Computed values

r2SCAN gives F occupying the oxygen site in underdense a-InGaZnO4 (ρ = 5.24 g cm⁻³) (O site with Zn–O = 2.00 Å and In–O = 2.04, 2.05 Å before defect formation, EF = E_CBM, chemical potentials from ½F2 and ½O2) (remark: a learned potential made the glass; not checked against measurements; one site in one model; in a larger cell the conduction band may take its electrons) an E_form, charge state -1 of 0.08 eV. r2SCAN+rVV10//rev-vdW-DF2 predicts that CH3CH2CH2CH adsorbed at the Ru/Si-terminated (110) face of CsCl-type RuSi (remark: the same calculation in rev-vdW-DF2 missed its lab check) has a ΔE_form (ref. CH4(g) and H2(g)) of 3.20 eV. r2SCAN+rVV10//rev-vdW-DF2 predicts that Ru(CH3C(O)CHC(CH2)O)(acac) adsorbed on Ru(10-15) (acac: acetylacetonate) (remark: the same calculation in rev-vdW-DF2 missed its lab check) has a reaction energy to form it from solid ruthenium and gaseous CH4, H2O and H2 of 7.49 eV. rev-vdW-DF2 gives CoCp(CO) adsorbed on Al/Co-terminated CoAl(110) (remark: this method missed its lab check) a reaction energy to form it from solid cobalt and gaseous CH4, H2O and H2 of 5.65 eV. RPBE//rev-vdW-DF2 gives SiBr2Cl* on the Si-terminated hexagonal MoSi2(10-11) surface (remark: the same calculation in rev-vdW-DF2 missed its lab check; the surface itself rearranges) a formation energy referenced to gas-phase HCl, SiH4, HBr and H2 of -1.75 eV. HSE06 gives N on O's site in amorphous In-Zn oxide (In:Zn = 1:2) (at an O site originally bonded to Zn at 1.95 Å, Zn at 1.98 Å, In at 2.17 Å, In at 2.28 Å, Fermi level at the conduction band minimum, against ½N2 and ½O2) (remark: a learned potential made the glass; not checked against measurements, and a related check on crystals missed; one site in one model) an E_form, charge state +1 of 5.37 eV and an E_form, charge state -1 of 4.64 eV. HSE06 predicts that interstitial O in amorphous In-Ga-Zn-O with an In:Ga:Zn atomic ratio of 5:1:3 (site forming a peroxide in charge state 0, one O bonded to Zn (1.97 Å) and In (2.35 Å), the other to two In (2.11 and 2.16 Å), Fermi level at the CBM, relative to ½O2) (remark: a learned potential made the glass; not checked against measurements, and a related check on crystals missed; one site in one model) has an E_form, charge state 0 of 1.21 eV and an E_form, charge state -2 of 0.09 eV. optB88-vdW//rev-vdW-DF2 gives MoF2 adsorbed on Mo(321) (remark: the same calculation in rev-vdW-DF2 missed its lab check; some starts fell apart, so it may be short-lived) a formation energy w.r.t. Mo(s) + HF(g) + H2(g) of -2.64 eV.